First-principles data

Q: What does r²SCAN+rVV10 give for the reaction Hf(hfac)3* + F* + Hhfac(g) → Hf(hfac)4* + HF(g) at a top Hf atom (originally bonded to 5 F and 1 O) on amorphous HfO2 film surface carrying 6.7 fluorine atoms per nm² (surface area of 1.19 nm² per cell) (remark: not checked against measurements; a state may be metastable; crowded by its periodic images; one patch of a glass that a learned potential made; the surface is metastable, as it has a lower form)?
A: The ΔE_uptake of the ligand is 1.07 eV.

Q: What does r²SCAN+rVV10 give for (2,4-dimethylpentadienyl)(ethylcyclopentadienyl)ruthenium adsorbed on a full inhibitor layer of butylphosphonic acid (bound by BuPO3H2 → PC4H10O3* + ½ H2; 5.7 per nm²), less one molecule per cell, on bare ruthenium(0001) (A = 1.57 nm² per cell) (remark: not checked against measurements; the reference layer relaxed to a lower form)?
A: The ΔE_ads for the molecularly adsorbed state (negative = stable) is -0.58 eV.

Task: estimate the HSE06 (partly with r²SCAN force constants) + T-matrix and Boltzmann transport result for As on Zn's site in ZnInGaO4 [R3m] (ordered model, charge +3, no free-carrier scattering, 1e20 defects/cm³, averaged over directions) (remark: the same calculation in r2SCAN missed its lab check on dopants that give free carriers; the real, disordered material conducts heat much less well).
Answer: κ_L (300 K, defect mass perturbation only) 25.3 W m⁻¹ K⁻¹

Q: What does RPBE//rev-vdW-DF2 give for loss of one H atom from adsorbed CH3CHCH2 to the surface, forming CH3CCH2* and H*, on Si-terminated WSi2(112) in the tetragonal phase?
A: The forward barrier E_a,fwd, referenced to the adsorbed reactant is 1.50 eV and the apparent activation energy relative to the gas-phase reactant is 0.93 eV.

Q: What does PBE0-D3(BJ) give for gaseous SiH3(NHiPr)?
A: The d_min(Si-H), central atom to ligand is 1.485 Å, the maximum Si-H distance between the central atom and its ligands is 1.495 Å, the d(Si-N), centre to ligand is 1.714 Å, the q_IAO of the central Si is 0.79 e and the q(Si) of the central atom from Bader analysis is 2.83 e.

Q: What does optB88-vdW//r²SCAN+rVV10 give for (ethylcyclopentadienyl)(pyrrolyl)ruthenium adsorbed on a full inhibitor layer of bis(dimethylamino)dimethylsilane (bound by SiMe2(NMe2)2 + H* → SiC4H12N* + C2H7N; 2.1 per nm²), less one molecule per cell, on amorphous SiO2 film surface with an areal OH density of 4.1/nm² (A = 1.45 nm² per cell) (remark: not checked against measurements; one patch of a glass that a learned potential made; the reference layer relaxed to a lower form; the slab has a lower form)?
A: The ΔE_ads for the molecularly adsorbed state (negative = stable) is -1.37 eV.

Q: What does DFT (r2SCAN) give for an O vacancy holding one H (charge 0; as H on metal; the missing O was bonded to 1 Ga and 3 Zn; nearest metals Ga at 1.8 Å, Zn at 2.0 Å, Zn at 2.0 Å, Zn at 2.6 Å and In at 3.3 Å) in amorphous mixed oxide of indium, gallium and zinc in the atomic proportions 1:3:6 (remark: not checked against measurements; a learned potential made the glass; this form is never the stable one in HSE06)?
A: The standard deviation of the full EPR spectrum due to In, Ga and H hyperfine splittings is 85.3 mT, the square root of the second central moment of the full EPR spectrum due to In, Ga and H hyperfine interactions without the nucleus contributing most is 6.2 mT and the spin-density participation ratio normalised to a cell of about 150 atoms is 0.045.

Task: estimate the rev-vdW-DF2 result for Si_ad on the (100) face of Ir (Si coverage 1.7 atoms/nm², lowest-energy site) (remark: this method missed its lab check on pure metals; the real surface reconstructs, unlike this one).
Answer: adsorption energy (Si taken from solid Si, negative if exothermic) -2.27 eV

Task: estimate the DFT (r2SCAN) result for a free-standing (100) slab, 0.66 nm thick, of TaP (tantalum phosphide) [I41md] (4 atomic layers thick, [001] transport direction, T = 300 K) (remark: not checked against measurements).
Answer: ballistic conductance per unit width 1.97 G₀/nm, Sharvin conductance per unit area 0.229 ×10¹⁵ S/m², bulk-normalized ballistic conductance per area 9.75 and conductivity normalised by its bulk value at the same constant τ 6.85

Q: What does PBE0-D3(BJ) give for the gas-phase reaction SF5 → SF4 + F (remark: not checked against measurements)?
A: The enthalpy of bond dissociation at 298 K is 175.3 kJ/mol and the entropy of reaction at 298 K and 1 bar is 145 J/(mol K).

Q: What does DD-PBE0 on HSE06 geometries give for interstitial Nb in diamond cubic Si [Fd-3m] (charge 0, spin 1/2, about C3v symmetry, nucleus: Si with 4 Si at 2.36 Å, 5.93 Å from the atom with the most spin, mean of 3 alike) (remark: sensitive to the k-mesh)?
A: The Voronoi spin population of the atom is 0.007 electrons.

Q: What does PW6B95-D3(BJ)//ωB97X-D3(BJ) give for the gas-phase oxidative addition Ir(hfac)(CO)2 + H2 → IrH2(hfac)(CO)2 (hfac: hexafluoroacetylacetonate) (remark: the same calculation in ωB97M-V missed its lab check on transition metals' reaction enthalpies)?
A: The ΔH of reaction at 298 K is 3.6 kJ/mol.

Q: What does r²SCAN+rVV10 give for the reaction aniline → C6H6N* + H* (by C-H scission) on bare molybdenum(110) (A = 1.12 nm² per cell)?
A: The Bader charge on the reacting C atom in the transition state is -0.41 e and the Bader charge on the reacting H atom in the transition state is -0.16 e.

Q: What does transition-state theory on HSE06-D3(BJ)//r²SCAN+rVV10 give for bis(dimethylamino)dimethylsilane adsorbed on amorphous TiO2 with 4.1 OH per nm² (1.46 nm² cell) (remark: not checked against measurements; one patch of a glass that a learned potential made)?
A: The Arrhenius activation energy of molecular desorption at 250 °C is 1.16 eV, the log10(k_des/s⁻¹) for molecular desorption at 150 °C is 6.9, the log10(k_des/s⁻¹) for molecular desorption at 250 °C is 9.5, the log10(k_des/s⁻¹) for molecular desorption at 350 °C is 11.3 and the log10(k_des/s⁻¹) for molecular desorption at 450 °C is 12.6.

Task: estimate the rev-vdW-DF2 result for Cu(111) with adsorbed SiH3CH3.
Answer: smallest bond length between Si of the adsorbate and Cu of the surface 2.46 Å, smallest bond length between H of the adsorbate and Cu of the surface 1.63 Å, adsorbate C–H bond length 1.10 Å, adsorbate C–Si bond length 1.88 Å and longest Si–H bond in the adsorbed species 1.65 Å

Task: estimate the DFT (LDA) result for wurtzite AlN co-doped with Li (8.33% of cation sites) and Ti (16.7% of cation sites) (no applied stress, one SQS realization with cell contents Al36Ti8Li4N48).
Answer: piezoelectrically stiffened longitudinal sound velocity along the c axis 9.11 km s⁻¹